DFT results

Formula	Case	Functional	Remark	a_iso(⁷³Ge) [MHz]	Uniaxial part (A∥ − A_iso)/2 of the Ge-73 hyperfine tensor [MHz]
rutile GeO2	substitutional vanadium on the Ge site, charge 0, spin 1/2, about D2h symmetry, nucleus: Ge with 6 O at 1.87 to 1.92 Å, 2.89 Å from the atom with the most spin, mean of 2 alike	PBEsol on HSE06 geometries	the isotropic part lacks core polarization	-46.4	-0.52
Ge	complex formed by a Ge vacancy and a F interstitial, at the measured lattice, charge 0, spin 1/2, about Cs symmetry, nucleus: Ge with 3 Ge at 2.46 to 2.57 Å and 1 F at 2.82 Å, 3.75 Å from the atom with the most spin, mean of 2 alike	PBEsol on HSE06 geometries	sensitive to the k-mesh; rough, as it's sensitive to the k-mesh; the isotropic part lacks core polarization	-19.6	0.31
zinc-blende SiGe	substitutional Co on the Si site, an ordered alloy, charge 0, spin 1/2, about C3v symmetry, nucleus: Ge with 3 Si at 2.39 to 2.41 Å and 1 Co at 2.40 Å, 2.4 Å from the atom with the most spin, mean of 3 alike	r²SCAN on HSE06 geometries	may be spin-contaminated; the isotropic part lacks core polarization	13.3	5.96